Relaxed structures from a DFT study of an Al vacancy near the interface of pseudomorphic Al0.5Ga0.5N on GaN(0001)

They can include metastable forms and reference structures, such as a clean host or a free molecule. Learned potentials proposed many of the starting structures, and made any amorphous part.

A periodic cell (Al39Ga120N160, charge -1, net moment 2 μB), relaxed in r2SCAN:
319
Lattice="12.7344 0 0 0 11.0283 0 0 0 25.6158" pbc="T T T"
N 0.001 1.839 0.721
N 3.18 1.837 0.677
N 6.368 1.84 0.728
N 9.548 1.838 0.681
N 1.589 4.595 0.68
N 4.776 4.596 0.728
N 7.956 4.595 0.683
N 11.143 4.597 0.726
N 3.184 7.354 0.727
N 6.364 7.351 0.683
N 9.551 7.354 0.728
N 12.731 7.352 0.68
N 1.592 10.112 0.721
N 4.772 10.108 0.681
N 7.959 10.111 0.728
N 11.139 10.109 0.679
Ga 1.595 0.922 1.345
Ga 4.768 0.917 1.335
Ga 7.963 0.923 1.349
Ga 11.137 0.917 1.333
Ga 0.004 3.679 1.346
Ga 3.176 3.673 1.334
Ga 6.371 3.68 1.35
Ga 9.545 3.674 1.336
Ga 1.585 6.431 1.335
Ga 4.779 6.437 1.349
Ga 7.953 6.431 1.337
Ga 11.147 6.437 1.347
Ga 3.186 9.194 1.346
Ga 6.36 9.188 1.337
Ga 9.556 9.194 1.348
Ga 12.729 9.189 1.333
N 1.592 0.921 3.3
N 4.772 0.919 3.294
N 7.96 0.921 3.303
N 11.14 0.919 3.293
N 0 3.678 3.301
N 3.18 3.675 3.294
N 6.368 3.678 3.304
N 9.548 3.676 3.295
N 1.588 6.433 3.294
N 4.776 6.435 3.303
N 7.956 6.433 3.296
N 11.143 6.435 3.302
N 3.184 9.192 3.301
N 6.364 9.19 3.296
N 9.552 9.192 3.303
N 12.731 9.19 3.293
Ga 3.183 1.839 3.935
Ga 6.365 1.838 3.933
Ga 9.551 1.839 3.936
Ga 12.732 1.838 3.931
Ga 1.591 4.596 3.935
Ga 4.773 4.595 3.933
Ga 7.959 4.596 3.937
Ga 11.141 4.595 3.932
Ga 0 7.354 3.935
Ga 3.181 7.353 3.932
Ga 6.367 7.353 3.937
Ga 9.549 7.352 3.933
Ga 1.589 10.11 3.931
Ga 4.774 10.111 3.936
Ga 7.957 10.109 3.933
Ga 11.143 10.111 3.935
N 3.182 1.839 5.889
N 6.365 1.838 5.889
N 9.55 1.839 5.89
N 12.733 1.839 5.887
N 1.591 4.596 5.889
N 4.773 4.595 5.889
N 7.958 4.596 5.891
N 11.141 4.596 5.888
N -0.001 7.353 5.889
N 3.182 7.353 5.887
N 6.366 7.353 5.891
N 9.549 7.352 5.889
N 1.59 10.11 5.887
N 4.774 10.11 5.89
N 7.958 10.11 5.888
N 11.142 10.11 5.889
Ga 1.589 0.919 6.527
Ga 4.774 0.92 6.528
Ga 7.958 0.919 6.528
Ga 11.142 0.92 6.528
Ga 3.182 3.676 6.528
Ga 6.365 3.677 6.528
Ga 9.55 3.677 6.528
Ga 12.732 3.676 6.528
Ga 1.59 6.435 6.527
Ga 4.773 6.434 6.528
Ga 7.958 6.434 6.529
Ga 11.141 6.434 6.528
Ga -0.001 9.191 6.528
Ga 3.181 9.191 6.527
Ga 6.366 9.191 6.527
Ga 9.55 9.191 6.528
N 1.589 0.919 8.48
N 4.773 0.92 8.48
N 7.958 0.919 8.482
N 11.142 0.92 8.478
N 3.182 3.676 8.48
N 6.366 3.677 8.482
N 9.55 3.677 8.48
N 12.732 3.676 8.481
N 1.59 6.435 8.477
N 4.773 6.434 8.482
N 7.958 6.433 8.481
N 11.141 6.434 8.482
N -0.001 9.191 8.478
N 3.181 9.191 8.48
N 6.367 9.19 8.479
N 9.549 9.19 8.481
Ga 3.18 1.838 9.123
Ga 6.365 1.838 9.121
Ga 9.552 1.839 9.122
Ga 12.732 1.838 9.126
Ga 1.59 4.598 9.119
Ga 4.773 4.595 9.122
Ga 7.96 4.595 9.122
Ga 11.14 4.595 9.124
Ga 0 7.355 9.122
Ga 3.18 7.353 9.123
Ga 6.367 7.353 9.121
Ga 9.549 7.352 9.124
Ga 1.588 10.11 9.125
Ga 4.774 10.109 9.118
Ga 7.957 10.109 9.123
Ga 11.143 10.111 9.121
N 3.181 1.839 11.073
N 6.365 1.837 11.074
N 9.552 1.84 11.07
N 12.731 1.837 11.075
N 1.591 4.601 11.066
N 4.773 4.595 11.075
N 7.96 4.595 11.073
N 11.138 4.595 11.075
N 0.001 7.355 11.069
N 3.179 7.352 11.074
N 6.369 7.353 11.071
N 9.547 7.351 11.076
N 1.587 10.11 11.074
N 4.777 10.108 11.064
N 7.955 10.108 11.076
N 11.143 10.111 11.066
Ga 1.584 0.917 11.727
Ga 4.773 0.915 11.713
Ga 7.961 0.92 11.711
Ga 11.142 0.918 11.73
Ga 0.001 3.676 11.717
Ga 3.177 3.68 11.714
Ga 6.367 3.676 11.712
Ga 9.551 3.674 11.726
Ga 1.587 6.436 11.726
Ga 4.773 6.436 11.712
Ga 7.957 6.432 11.722
Ga 11.145 6.435 11.713
Ga 3.181 9.194 11.716
Ga 6.363 9.19 11.721
Ga 9.554 9.193 11.711
Ga 12.731 9.192 11.73
N 1.617 0.937 13.672
N 4.746 0.895 13.67
N 7.988 0.937 13.658
N 11.106 0.897 13.676
N 0.034 3.704 13.651
N 3.148 3.667 13.671
N 6.396 3.691 13.662
N 9.52 3.657 13.687
N 1.56 6.424 13.686
N 7.927 6.412 13.684
N 4.808 6.451 13.659
N 11.172 6.454 13.658
N 3.222 9.21 13.65
N 6.338 9.17 13.683
N 9.578 9.208 13.659
N 12.695 9.176 13.676
Al 3.172 1.835 14.235
Ga 0.008 1.839 14.347
Ga 6.364 1.833 14.282
Al 9.557 1.833 14.277
Al 1.585 4.601 14.269
Ga 4.771 4.595 14.282
Al 7.96 4.591 14.271
Ga 11.151 4.596 14.291
Al 6.367 7.35 14.267
Ga 3.184 7.365 14.291
Ga 9.554 7.354 14.282
Al 12.731 7.364 14.278
Ga 1.593 10.12 14.348
Al 4.77 10.105 14.266
Ga 7.961 10.11 14.281
Al 11.145 10.113 14.271
N 3.385 1.956 16.093
N 6.402 1.846 16.24
N 9.483 1.814 16.165
N 12.578 1.982 16.209
N 1.551 4.592 16.165
N 4.817 4.616 16.24
N 7.92 4.574 16.166
N 11.141 4.651 16.244
N 3.242 7.332 16.244
N 6.341 7.329 16.163
N 12.677 7.315 16.167
N 9.566 7.38 16.24
N 1.637 9.91 16.21
N 4.752 10.075 16.163
N 7.984 10.123 16.24
N 11.099 10.089 16.164
Ga 4.783 0.877 16.824
Al 7.962 0.915 16.804
Ga 11.152 0.923 16.798
Ga 3.155 3.713 16.821
Al 6.37 3.669 16.8
Ga 9.547 3.662 16.798
Al 12.716 3.694 16.801
Ga 1.577 6.449 16.797
Al 4.793 6.428 16.805
Ga 7.953 6.424 16.805
Al 11.131 6.45 16.806
Ga 0.006 9.203 16.797
Al 3.185 9.171 16.802
Ga 6.363 9.178 16.806
Al 9.557 9.2 16.802
N 7.989 0.934 18.703
N 0.026 3.719 18.707
N 6.401 3.692 18.7
N 4.819 6.45 18.704
N 11.166 6.459 18.706
N 3.233 9.196 18.707
N 9.58 9.211 18.702
N 4.752 0.893 18.777
N 11.093 0.896 18.772
N 3.152 3.672 18.776
N 9.514 3.655 18.769
N 1.558 6.419 18.77
N 7.925 6.413 18.771
N 6.336 9.169 18.772
N 12.688 9.164 18.773
N 1.625 0.941 18.938
Ga 6.38 1.84 19.337
Al 9.542 1.833 19.33
Al 3.214 1.858 19.33
Ga 12.709 1.86 19.293
Al 1.58 4.599 19.336
Ga 4.789 4.603 19.337
Al 7.955 4.59 19.331
Ga 11.14 4.606 19.333
Ga 3.193 7.349 19.333
Al 6.365 7.349 19.337
Ga 9.553 7.361 19.336
Al 12.724 7.351 19.33
Ga 1.596 10.08 19.293
Al 4.77 10.099 19.34
Ga 7.965 10.112 19.337
Al 11.137 10.109 19.331
N 3.16 1.826 21.233
N 9.509 1.819 21.229
N 1.555 4.577 21.232
N 7.921 4.575 21.229
N 6.332 7.332 21.233
N 12.696 7.329 21.23
N 4.742 10.088 21.235
N 11.103 10.088 21.231
N 0.02 1.863 21.293
N 6.399 1.857 21.303
N 4.809 4.614 21.303
N 11.167 4.616 21.302
N 3.216 7.366 21.302
N 9.578 7.372 21.303
N 1.623 10.117 21.293
N 7.988 10.128 21.303
Al 1.591 0.92 21.835
Ga 4.77 0.912 21.866
Al 7.963 0.922 21.867
Ga 11.132 0.915 21.855
Al -0.001 3.68 21.859
Ga 3.173 3.677 21.865
Al 6.371 3.679 21.867
Ga 9.54 3.671 21.862
Ga 1.58 6.43 21.863
Al 4.78 6.436 21.867
Ga 7.949 6.427 21.865
Al 11.144 6.437 21.865
Al 3.185 9.19 21.86
Ga 6.359 9.184 21.867
Al 9.554 9.194 21.866
Ga 12.725 9.185 21.855
N 1.627 0.941 23.746
N 4.741 0.899 23.827
N 7.993 0.94 23.764
N 11.106 0.9 23.823
N 0.034 3.699 23.759
N 3.148 3.658 23.826
N 6.402 3.697 23.764
N 9.514 3.656 23.826
N 1.556 6.415 23.826
N 7.923 6.413 23.828
N 4.811 6.454 23.765
N 11.176 6.455 23.763
N 3.219 9.211 23.761
N 6.332 9.17 23.829
N 9.585 9.211 23.764
N 12.698 9.171 23.823
Ga 0.005 1.84 24.379
Al 3.177 1.836 24.391
Ga 6.371 1.841 24.391
Al 9.548 1.837 24.396
Al 1.586 4.595 24.395
Ga 4.779 4.598 24.39
Al 7.955 4.594 24.399
Ga 11.146 4.598 24.387
Ga 3.187 7.356 24.388
Al 6.364 7.35 24.399
Ga 9.554 7.356 24.389
Al 12.73 7.353 24.395
Ga 1.595 10.115 24.38
Al 4.771 10.107 24.397
Ga 7.963 10.112 24.391
Al 11.139 10.109 24.394

A periodic cell (Al39Ga120N160, net moment 3 μB), relaxed in r2SCAN:
319
Lattice="12.7344 0 0 0 11.0283 0 0 0 25.6158" pbc="T T T"
N 0.002 1.839 0.726
N 3.18 1.837 0.681
N 6.368 1.84 0.731
N 9.548 1.838 0.685
N 1.589 4.595 0.684
N 4.776 4.597 0.73
N 7.957 4.595 0.685
N 11.143 4.597 0.73
N 3.185 7.354 0.73
N 6.365 7.352 0.686
N 9.552 7.354 0.731
N 12.732 7.352 0.685
N 1.593 10.112 0.726
N 4.773 10.109 0.684
N 7.96 10.111 0.731
N 11.14 10.109 0.684
Ga 4.768 0.917 1.339
Ga 11.137 0.917 1.339
Ga 3.177 3.673 1.339
Ga 9.545 3.674 1.341
Ga 1.586 6.431 1.34
Ga 7.953 6.431 1.341
Ga 6.361 9.188 1.341
Ga 12.729 9.189 1.339
Ga 1.596 0.923 1.351
Ga 7.963 0.923 1.353
Ga 0.005 3.679 1.351
Ga 6.372 3.68 1.353
Ga 4.78 6.437 1.353
Ga 11.147 6.437 1.353
Ga 3.187 9.195 1.351
Ga 9.556 9.194 1.353
N 1.592 0.921 3.305
N 4.772 0.919 3.298
N 7.96 0.921 3.306
N 11.14 0.919 3.298
N 0.001 3.677 3.305
N 3.18 3.675 3.298
N 6.368 3.678 3.306
N 9.548 3.676 3.299
N 1.589 6.432 3.298
N 4.776 6.435 3.306
N 7.956 6.433 3.299
N 11.143 6.435 3.306
N 3.184 9.192 3.305
N 6.364 9.19 3.299
N 9.552 9.192 3.306
N 12.732 9.19 3.298
Ga 3.183 1.839 3.937
Ga 6.365 1.838 3.934
Ga 9.551 1.839 3.937
Ga 12.733 1.838 3.933
Ga 1.591 4.596 3.937
Ga 4.773 4.595 3.934
Ga 7.959 4.596 3.938
Ga 11.141 4.595 3.934
Ga 0 7.353 3.937
Ga 3.182 7.352 3.933
Ga 6.367 7.353 3.938
Ga 9.549 7.352 3.934
Ga 1.59 10.11 3.933
Ga 4.775 10.11 3.937
Ga 7.957 10.109 3.934
Ga 11.143 10.111 3.937
N 3.182 1.839 5.893
N 6.365 1.838 5.891
N 9.55 1.839 5.893
N 12.733 1.838 5.891
N 1.591 4.595 5.893
N 4.774 4.595 5.891
N 7.958 4.596 5.893
N 11.141 4.595 5.891
N 3.182 7.353 5.891
N 6.366 7.352 5.893
N 9.549 7.352 5.891
N 12.733 7.353 5.893
N 1.59 10.11 5.891
N 4.774 10.11 5.893
N 7.957 10.109 5.891
N 11.141 10.11 5.893
Ga 1.59 0.919 6.526
Ga 4.774 0.92 6.526
Ga 7.957 0.919 6.525
Ga 11.141 0.92 6.526
Ga 3.182 3.676 6.526
Ga 6.365 3.676 6.526
Ga 9.549 3.677 6.526
Ga 12.732 3.676 6.526
Ga 1.591 6.434 6.525
Ga 4.773 6.433 6.526
Ga 7.958 6.433 6.527
Ga 11.14 6.433 6.526
Ga -0.001 9.191 6.526
Ga 3.181 9.19 6.525
Ga 6.366 9.19 6.525
Ga 9.549 9.19 6.525
N 1.589 0.919 8.484
N 4.773 0.92 8.482
N 7.957 0.918 8.483
N 11.141 0.92 8.481
N 3.182 3.676 8.482
N 6.365 3.676 8.483
N 9.549 3.676 8.481
N 12.732 3.676 8.483
N 1.59 6.434 8.48
N 4.773 6.433 8.483
N 7.957 6.433 8.482
N 11.14 6.433 8.483
N 3.181 9.19 8.483
N 6.366 9.19 8.48
N 9.548 9.189 8.483
N 12.733 9.19 8.481
Ga 3.182 1.839 9.115
Ga 6.365 1.838 9.117
Ga 9.549 1.839 9.115
Ga 12.731 1.838 9.117
Ga 1.59 4.597 9.113
Ga 4.773 4.595 9.117
Ga 7.958 4.595 9.117
Ga 11.139 4.595 9.117
Ga -0.001 7.352 9.114
Ga 3.18 7.351 9.117
Ga 6.367 7.353 9.116
Ga 9.547 7.351 9.118
Ga 1.589 10.109 9.117
Ga 4.775 10.109 9.112
Ga 7.956 10.108 9.117
Ga 11.141 10.109 9.113
N 3.183 1.839 11.072
N 6.364 1.837 11.074
N 9.55 1.84 11.069
N 12.729 1.837 11.076
N 1.591 4.599 11.066
N 4.773 4.594 11.075
N 7.959 4.595 11.072
N 11.137 4.594 11.075
N 3.179 7.35 11.075
N 0 7.352 11.069
N 6.368 7.353 11.071
N 9.546 7.35 11.076
N 1.587 10.108 11.076
N 4.777 10.108 11.066
N 7.954 10.107 11.076
N 11.14 10.109 11.066
Ga 1.589 0.919 11.701
Ga 4.774 0.915 11.707
Ga 7.958 0.919 11.704
Ga 11.136 0.916 11.71
Ga -0.001 3.68 11.701
Ga 3.179 3.68 11.708
Ga 6.366 3.676 11.706
Ga 9.547 3.674 11.716
Ga 1.588 6.434 11.716
Ga 4.775 6.434 11.705
Ga 7.955 6.431 11.715
Ga 11.141 6.434 11.704
Ga 3.185 9.19 11.7
Ga 6.363 9.188 11.714
Ga 9.549 9.19 11.703
Ga 12.727 9.188 11.71
N 0.033 3.7 13.65
N 3.218 9.211 13.649
N 1.618 0.936 13.666
N 4.745 0.895 13.67
N 7.988 0.936 13.656
N 11.106 0.896 13.671
N 3.147 3.665 13.67
N 6.395 3.692 13.66
N 9.519 3.656 13.683
N 1.559 6.421 13.684
N 7.926 6.412 13.682
N 4.806 6.452 13.657
N 11.171 6.452 13.657
N 6.335 9.171 13.681
N 9.578 9.207 13.657
N 12.694 9.173 13.672
Al 3.18 1.838 14.241
Ga 0.004 1.835 14.268
Ga 6.364 1.835 14.277
Al 9.55 1.836 14.263
Al 1.59 4.599 14.262
Ga 4.772 4.595 14.277
Al 7.957 4.592 14.265
Ga 11.145 4.596 14.276
Ga 3.186 7.357 14.276
Al 6.367 7.351 14.263
Ga 9.549 7.352 14.274
Al 12.731 7.356 14.263
Ga 1.589 10.117 14.267
Al 4.774 10.109 14.261
Ga 7.958 10.11 14.274
Al 11.138 10.109 14.258
N 3.357 1.94 16.101
N 9.499 1.817 16.159
N 6.409 1.852 16.236
N 12.538 1.985 16.169
N 1.559 4.59 16.161
N 4.814 4.623 16.236
N 7.924 4.574 16.161
N 11.156 4.63 16.236
N 6.339 7.334 16.16
N 12.688 7.32 16.16
N 3.228 7.354 16.236
N 9.572 7.372 16.235
N 1.619 9.867 16.168
N 4.753 10.086 16.16
N 7.987 10.125 16.235
N 11.096 10.084 16.158
Ga 4.786 0.894 16.825
Al 7.96 0.917 16.804
Ga 11.106 0.892 16.82
Al 0.003 3.728 16.82
Ga 3.168 3.703 16.824
Al 6.37 3.674 16.8
Ga 9.541 3.668 16.804
Ga 1.585 6.443 16.805
Al 4.792 6.434 16.804
Ga 7.95 6.425 16.806
Al 11.132 6.441 16.805
Al 3.23 9.172 16.821
Ga 6.367 9.182 16.808
Al 9.545 9.19 16.802
Ga 12.69 9.174 16.82
N 7.993 0.937 18.698
N 0.033 3.712 18.705
N 6.403 3.695 18.696
N 4.815 6.456 18.699
N 11.171 6.456 18.699
N 3.23 9.205 18.705
N 9.583 9.211 18.697
N 4.755 0.897 18.774
N 11.098 0.895 18.77
N 3.155 3.672 18.774
N 9.517 3.656 18.766
N 1.559 6.419 18.768
N 7.926 6.414 18.767
N 6.337 9.172 18.769
N 12.69 9.165 18.771
N 1.623 0.939 18.9
Ga 6.382 1.844 19.341
Al 9.54 1.836 19.339
Al 3.208 1.854 19.327
Ga 12.718 1.854 19.317
Al 1.588 4.598 19.345
Ga 4.791 4.606 19.341
Al 7.954 4.593 19.335
Ga 11.142 4.604 19.341
Al 12.725 7.345 19.34
Ga 3.194 7.351 19.342
Al 6.365 7.351 19.339
Ga 9.555 7.358 19.34
Ga 1.596 10.089 19.318
Al 4.775 10.107 19.347
Ga 7.966 10.114 19.341
Al 11.133 10.105 19.344
N 3.158 1.825 21.229
N 9.512 1.819 21.23
N 1.556 4.577 21.234
N 7.923 4.575 21.228
N 6.332 7.333 21.231
N 12.697 7.33 21.231
N 4.742 10.089 21.235
N 11.104 10.088 21.233
N 0.021 1.862 21.297
N 6.401 1.858 21.302
N 4.809 4.616 21.301
N 11.17 4.616 21.301
N 3.216 7.368 21.302
N 9.58 7.372 21.301
N 1.622 10.117 21.297
N 7.99 10.128 21.302
Al 1.595 0.922 21.847
Ga 4.77 0.914 21.871
Al 7.963 0.922 21.873
Ga 11.131 0.915 21.869
Al 0.002 3.682 21.869
Ga 3.176 3.676 21.87
Al 6.373 3.68 21.872
Ga 9.54 3.672 21.87
Ga 1.582 6.43 21.872
Al 4.782 6.437 21.873
Ga 7.95 6.428 21.87
Al 11.145 6.437 21.872
Al 3.189 9.191 21.87
Ga 6.36 9.185 21.872
Al 9.553 9.193 21.873
Ga 12.724 9.184 21.869
N 1.627 0.941 23.75
N 4.741 0.9 23.828
N 7.995 0.94 23.766
N 11.107 0.9 23.827
N 0.035 3.699 23.763
N 3.149 3.658 23.827
N 6.403 3.698 23.765
N 9.515 3.657 23.828
N 1.557 6.415 23.829
N 7.924 6.413 23.828
N 4.811 6.455 23.766
N 11.178 6.455 23.765
N 3.22 9.211 23.764
N 6.333 9.171 23.829
N 9.585 9.211 23.766
N 12.699 9.171 23.827
Ga 0.006 1.841 24.389
Al 3.178 1.836 24.398
Ga 6.372 1.842 24.396
Al 9.548 1.837 24.403
Al 1.588 4.595 24.402
Ga 4.78 4.599 24.396
Al 7.956 4.594 24.404
Ga 11.147 4.598 24.395
Ga 3.188 7.356 24.396
Al 6.364 7.351 24.404
Ga 9.555 7.356 24.396
Al 12.731 7.352 24.403
Ga 1.596 10.116 24.389
Al 4.772 10.108 24.403
Ga 7.964 10.113 24.397
Al 11.139 10.108 24.402

A periodic cell (Al39Ga120N160, charge +1, net moment 4 μB), relaxed in r2SCAN:
319
Lattice="12.7344 0 0 0 11.0283 0 0 0 25.6158" pbc="T T T"
N 0.002 1.84 0.731
N 3.181 1.838 0.685
N 6.368 1.84 0.733
N 9.549 1.838 0.687
N 1.589 4.595 0.688
N 4.777 4.597 0.733
N 7.957 4.595 0.687
N 11.144 4.597 0.733
N 3.185 7.354 0.733
N 6.365 7.352 0.687
N 9.552 7.354 0.733
N 12.732 7.352 0.688
N 1.593 10.112 0.731
N 4.773 10.109 0.688
N 7.96 10.111 0.733
N 11.14 10.109 0.687
Ga 4.769 0.917 1.344
Ga 11.137 0.917 1.344
Ga 3.178 3.673 1.344
Ga 9.545 3.674 1.344
Ga 1.586 6.431 1.345
Ga 7.953 6.431 1.344
Ga 6.362 9.188 1.344
Ga 12.729 9.188 1.344
Ga 1.597 0.923 1.356
Ga 7.964 0.923 1.357
Ga 0.005 3.68 1.356
Ga 6.372 3.68 1.357
Ga 4.781 6.437 1.357
Ga 11.147 6.437 1.356
Ga 3.188 9.194 1.356
Ga 9.556 9.194 1.356
N 1.593 0.921 3.308
N 4.772 0.919 3.301
N 7.96 0.921 3.308
N 11.14 0.919 3.301
N 0.001 3.678 3.308
N 3.18 3.675 3.301
N 6.368 3.678 3.308
N 9.548 3.676 3.301
N 1.589 6.433 3.301
N 4.776 6.435 3.308
N 7.956 6.433 3.3
N 11.143 6.435 3.308
N 3.184 9.192 3.308
N 6.364 9.19 3.301
N 9.552 9.192 3.308
N 12.732 9.19 3.301
Ga 3.183 1.839 3.94
Ga 6.365 1.838 3.936
Ga 9.55 1.839 3.939
Ga 12.732 1.838 3.936
Ga 1.591 4.596 3.939
Ga 4.773 4.595 3.936
Ga 7.959 4.596 3.939
Ga 11.14 4.595 3.936
Ga -0.001 7.354 3.939
Ga 3.182 7.353 3.936
Ga 6.367 7.353 3.939
Ga 9.549 7.352 3.936
Ga 1.589 10.11 3.936
Ga 4.775 10.111 3.939
Ga 7.957 10.109 3.935
Ga 11.142 10.111 3.939
N -0.001 1.838 5.894
N 3.182 1.839 5.896
N 6.365 1.838 5.893
N 9.55 1.839 5.894
N 1.591 4.595 5.895
N 4.774 4.595 5.893
N 7.958 4.596 5.894
N 11.141 4.595 5.893
N -0.001 7.353 5.894
N 3.182 7.353 5.892
N 6.367 7.353 5.894
N 9.549 7.352 5.892
N 1.59 10.11 5.894
N 4.774 10.11 5.895
N 7.958 10.109 5.891
N 11.142 10.11 5.895
Ga 1.59 0.919 6.526
Ga 4.775 0.92 6.526
Ga 7.958 0.919 6.524
Ga 11.142 0.92 6.525
Ga 3.183 3.676 6.526
Ga 6.366 3.676 6.524
Ga 9.55 3.677 6.525
Ga 12.732 3.676 6.525
Ga 1.591 6.434 6.524
Ga 4.774 6.434 6.524
Ga 7.958 6.434 6.525
Ga 11.141 6.434 6.524
Ga -0.001 9.191 6.525
Ga 3.182 9.19 6.525
Ga 6.367 9.19 6.524
Ga 9.549 9.19 6.524
N 1.59 0.919 8.487
N 4.774 0.92 8.483
N 7.957 0.918 8.482
N 11.141 0.92 8.483
N 3.183 3.676 8.484
N 6.366 3.677 8.482
N 9.549 3.677 8.481
N 12.732 3.676 8.485
N 1.59 6.434 8.479
N 4.774 6.434 8.483
N 7.957 6.433 8.482
N 11.14 6.434 8.483
N -0.001 9.191 8.483
N 3.181 9.19 8.485
N 6.367 9.19 8.48
N 9.548 9.19 8.482
Ga 3.183 1.839 9.112
Ga 6.366 1.839 9.111
Ga 9.549 1.84 9.11
Ga 12.731 1.838 9.114
Ga 1.591 4.598 9.107
Ga 4.775 4.596 9.111
Ga 7.959 4.596 9.112
Ga 11.138 4.596 9.112
Ga -0.001 7.352 9.109
Ga 3.181 7.35 9.112
Ga 6.367 7.353 9.111
Ga 9.547 7.352 9.114
Ga 1.589 10.109 9.114
Ga 4.777 10.109 9.107
Ga 7.956 10.108 9.113
Ga 11.14 10.109 9.108
N 3.183 1.839 11.077
N 6.366 1.838 11.071
N 9.549 1.841 11.067
N 12.73 1.837 11.081
N 1.591 4.601 11.064
N 4.775 4.595 11.072
N 7.959 4.596 11.07
N 11.136 4.595 11.073
N 3.18 7.349 11.073
N 0 7.352 11.067
N 6.369 7.353 11.069
N 9.545 7.351 11.074
N 1.587 10.108 11.081
N 4.779 10.108 11.063
N 7.954 10.108 11.074
N 11.139 10.109 11.064
Ga 1.59 0.919 11.691
Ga 4.78 0.914 11.695
Ga 7.959 0.919 11.696
Ga 11.132 0.915 11.699
Ga 3.181 3.685 11.695
Ga 6.368 3.677 11.698
Ga 9.546 3.675 11.708
Ga 12.733 3.684 11.69
Ga 1.588 6.435 11.708
Ga 4.778 6.435 11.696
Ga 7.955 6.431 11.709
Ga 11.14 6.435 11.696
Ga 3.189 9.188 11.689
Ga 6.366 9.188 11.708
Ga 9.548 9.19 11.697
Ga 12.724 9.186 11.699
N 0.032 3.703 13.645
N 3.221 9.208 13.645
N 1.62 0.937 13.682
N 4.75 0.895 13.663
N 7.989 0.936 13.652
N 11.104 0.895 13.667
N 3.149 3.669 13.663
N 6.396 3.692 13.656
N 9.519 3.657 13.68
N 1.56 6.42 13.681
N 7.926 6.413 13.679
N 4.808 6.452 13.653
N 11.17 6.453 13.653
N 6.336 9.171 13.679
N 9.578 9.207 13.655
N 12.693 9.171 13.668
Al 3.195 1.846 14.201
Ga 12.727 1.842 14.232
Ga 1.59 10.104 14.233
Al 11.136 10.107 14.25
Ga 6.369 1.837 14.264
Al 9.547 1.838 14.253
Al 1.591 4.6 14.252
Ga 4.777 4.598 14.265
Al 7.958 4.595 14.258
Ga 11.14 4.599 14.265
Ga 3.188 7.352 14.264
Al 6.369 7.352 14.256
Ga 9.548 7.352 14.267
Al 12.73 7.352 14.253
Al 4.778 10.108 14.252
Ga 7.958 10.11 14.267
N 3.406 1.968 16.076
N 12.493 2.009 16.147
N 1.618 9.816 16.147
N 9.497 1.82 16.153
N 6.41 1.854 16.229
N 1.558 4.585 16.157
N 4.817 4.623 16.229
N 7.924 4.576 16.157
N 11.152 4.632 16.229
N 3.227 7.348 16.23
N 6.339 7.335 16.156
N 12.688 7.316 16.155
N 9.571 7.373 16.231
N 4.75 10.086 16.157
N 7.987 10.127 16.232
N 11.097 10.085 16.155
Ga 4.813 0.885 16.829
Al 7.96 0.915 16.802
Ga 11.079 0.884 16.824
Ga 3.175 3.729 16.828
Al 6.375 3.676 16.798
Ga 9.535 3.672 16.803
Al 12.727 3.756 16.823
Ga 1.585 6.442 16.805
Al 4.797 6.434 16.801
Ga 7.95 6.425 16.804
Al 11.126 6.443 16.802
Al 3.25 9.15 16.823
Ga 6.373 9.179 16.806
Al 9.54 9.187 16.8
Ga 12.67 9.156 16.824
N 7.993 0.937 18.695
N 0.034 3.71 18.702
N 6.403 3.696 18.693
N 4.815 6.456 18.695
N 11.172 6.455 18.695
N 3.229 9.206 18.702
N 9.584 9.211 18.694
N 4.753 0.898 18.772
N 11.099 0.896 18.769
N 3.155 3.671 18.772
N 9.517 3.656 18.763
N 1.559 6.417 18.765
N 7.926 6.415 18.764
N 6.335 9.173 18.765
N 12.691 9.165 18.769
N 1.623 0.939 18.951
Ga 6.387 1.847 19.346
Al 9.536 1.838 19.343
Ga 12.698 1.866 19.34
Ga 4.796 4.609 19.346
Al 7.954 4.595 19.337
Ga 11.137 4.608 19.346
Ga 3.196 7.346 19.347
Al 12.724 7.341 19.344
Al 6.367 7.351 19.341
Ga 9.553 7.359 19.343
Ga 1.597 10.066 19.34
Ga 7.966 10.113 19.344
Al 3.229 1.866 19.351
Al 1.588 4.599 19.351
Al 4.778 10.105 19.352
Al 11.13 10.103 19.351
N 3.157 1.824 21.238
N 9.513 1.818 21.23
N 1.556 4.578 21.235
N 7.923 4.575 21.227
N 6.332 7.333 21.229
N 12.697 7.33 21.23
N 4.741 10.089 21.236
N 11.105 10.089 21.234
N 0.022 1.862 21.304
N 6.4 1.857 21.301
N 4.809 4.615 21.301
N 11.171 4.616 21.3
N 3.216 7.369 21.301
N 9.58 7.372 21.299
N 1.622 10.118 21.304
N 7.99 10.128 21.3
Al 1.595 0.923 21.864
Ga 4.775 0.911 21.881
Al 7.964 0.921 21.877
Ga 11.126 0.913 21.879
Al 0.002 3.687 21.878
Ga 3.176 3.682 21.881
Al 6.374 3.68 21.877
Ga 9.539 3.672 21.875
Ga 1.582 6.432 21.879
Al 4.783 6.438 21.877
Ga 7.949 6.428 21.874
Al 11.143 6.438 21.877
Al 3.193 9.189 21.879
Ga 6.361 9.183 21.877
Al 9.552 9.192 21.877
Ga 12.719 9.181 21.879
N 1.627 0.941 23.758
N 4.742 0.9 23.831
N 7.995 0.941 23.767
N 11.107 0.9 23.83
N 0.035 3.699 23.767
N 3.149 3.658 23.831
N 6.403 3.698 23.766
N 9.516 3.657 23.829
N 1.557 6.415 23.83
N 7.924 6.414 23.828
N 4.811 6.455 23.767
N 11.178 6.455 23.767
N 3.219 9.211 23.767
N 6.333 9.171 23.83
N 9.586 9.212 23.767
N 12.699 9.171 23.83
Ga 0.006 1.841 24.398
Al 3.179 1.837 24.406
Ga 6.373 1.843 24.402
Al 9.547 1.838 24.409
Al 1.588 4.595 24.409
Ga 4.782 4.6 24.402
Al 7.956 4.595 24.408
Ga 11.146 4.599 24.401
Ga 3.189 7.355 24.402
Al 6.365 7.351 24.408
Ga 9.555 7.356 24.4
Al 12.73 7.351 24.409
Ga 1.596 10.114 24.399
Al 4.773 10.107 24.409
Ga 7.964 10.113 24.401
Al 11.138 10.108 24.409
